Crystal	Symmetry	System	Method	Calculated bandgap [eV]
Li2InNiF8	Cmmm	at 9 gigapascals	HSE12	4.11